HSE06 hybrid DFT predicts that cobalt substituting for hafnium in monoclinic hafnium oxide (charge +2, spin 3/2, about C1 symmetry, nucleus: O with 3 Hf at 2.13 to 2.20 Å, 2.9 Å from the atom with the most spin) (remark: a lower, rearranged state exists; the ground state is unsure) has a net p spin on the atom (in its PAW sphere) of 0.637 electrons. HSE06 hybrid DFT gives zirconium substituting for silicon adjacent to a hydrogen interstitial defect in quartz (silica) (P3221, #154) (charge 0, spin 1/2, about C1 symmetry, nucleus: O with 2 Si at 1.61 to 1.62 Å, 3.47 Å from the atom with the most spin) (remark: this charge is never the stable one) a net p spin on the atom (in its PAW sphere) of 0.008 electrons. HSE06 hybrid DFT predicts that a nitrogen vacancy in β-silicon nitride (P63/m, #176) (charge 0, spin 1/2, on the N site with 3 Si at a mean 1.73 Å, about Cs symmetry, nucleus: N with 3 Si at 1.73 to 1.74 Å, 1.74 Å from the atom with the most spin, mean of 2 alike) has a net p spin on the atom (in its PAW sphere) of 0.026 electrons.